Within HISS, a Ga vacancy near the interface of SiO<sub>2</sub> on the polar faces of Al<sub>0.25</sub>Ga<sub>0.75</sub>N (3.9 Å into the Al<sub>0.25</sub>Ga<sub>0.75</sub>N from interface 2 (N-face (000-1) Al<sub>0.25</sub>Ga<sub>0.75</sub>N against SiO<sub>2</sub>), site bonded to 4 N) (remark: one site in one model; not converged with the cell's size; an unsure charge correction; the same calculation in HSE06 missed its lab check) is found to have a transition level above valence band of Al0.25Ga0.75N (-1/-2) of 2.02 eV and a transition level above valence band of Al0.25Ga0.75N (-2/-3) of 2.68 eV.

Within HISS, a Ga dangling bond (backed by three N) with the Ga replaced by Si, near the interface of Si<sub>3</sub>N<sub>4</sub> on the polar faces of Al<sub>0.25</sub>Ga<sub>0.75</sub>N (in the Al<sub>0.25</sub>Ga<sub>0.75</sub>N layer, 0.6 Å from its metal-polar (0001) boundary with Si<sub>3</sub>N<sub>4</sub> (interface 1)) (remark: one site in one model; the same calculation in HSE06 missed its lab check) is found to have a transition level above valence band of Al0.25Ga0.75N (+1/0) of 3.18 eV.

missing Al atom near the interface of an Al<sub>2</sub>O<sub>3</sub> film on Al<sub>0.25</sub>Ga<sub>0.75</sub>N(0001) (6.0 Å into the Al<sub>0.25</sub>Ga<sub>0.75</sub>N from interface 1 (Ga-face (0001) Al<sub>0.25</sub>Ga<sub>0.75</sub>N against Al<sub>2</sub>O<sub>3</sub>), site bonded to 4 N) was studied in HISS (remark: one site in one model; the same calculation in HSE06 missed its lab check), where its transition level above valence band of Al0.25Ga0.75N (0/-1) equals 1.84 eV, its transition level above valence band of Al0.25Ga0.75N (-1/-2) equals 2.51 eV and its transition level above valence band of Al0.25Ga0.75N (-2/-3) equals 2.96 eV.